Simulation summary

1. titanium nitride (100)–bismuth oxychloride monolayer interface: r²SCAN+rVV10 with HSE06 band edges (remark: this method failed a lab check: a barrier's change between two contacts, against spectra) hole injection barrier 4.122 eV
2. Zr0.9Sc0.1O1.95 deposited on 4H-SiC: r²SCAN with hybrid band edges (remark: a learned potential made the glass) valence-edge offset (barrier for holes from the semiconductor into the insulator) 2.124 eV
3. Al0.8Si0.2O1.37N0.15 deposited on gallium nitride: r²SCAN with hybrid band edges (remark: a learned potential made the glass) valence-edge offset (barrier for holes from the semiconductor into the insulator) 0.919 eV
4. hafnium silicate covered by crystalline Zr3Mg, interfacial oxygen 7 nm⁻²: r²SCAN with HSE06 band edges (remark: a learned potential made the glass; doubtful) hole injection barrier 4.916 eV